A surface Ge atom (bonded to 3 Ge, and to N of the adsorbate; 0.4 Å below the adsorbate-free surface's top heavy atom) beside the adsorbed product of the step SiMe3(NMe2) → SiMe3* + NMe2* on Ge(100)-p(2×2) (clean, buckled dimers) (adsorbate coverage of 0.78 per nm²) was studied in PBEsol ΔSCF on r²SCAN+rVV10 geometries (remark: its lab check passed, but had no case like this; a 3p hole stands in for the 3d one; the product may have lower forms), where its Ge 3d5/2 core-level binding energy (CLBE, from the surface's pre-adsorption vacuum level, aligned to one measured peak) equals 33.96 eV and its Ge 3d5/2 core-level shift with respect to the substrate line equals 0.14 eV.
Within r²SCAN ΔSCF on r²SCAN+rVV10 geometries, a surface Ge atom (bonded to 3 Si; level with the surface's top heavy atom) of (100)-oriented Si$_{0.5}$Ge$_{0.5}$ with a bare surface (tilted dimers, p(2×2) superstructure) (remark: one random arrangement of the alloy; a 3p hole stands in for the 3d one) is found to have a Ge 3d5/2 BE (vs. E$_{vac}$, one-point calibration to experiment) of 33.32 eV, a Ge 3d5/2 core-level shift with respect to the substrate line of -0.60 eV, a Ge 3d5/2 BE shift from the substrate line (initial-state part only) of -0.61 eV and a Ge 3d5/2 XPS shift due to final-state effects, measured from the substrate's own peak of 0.01 eV.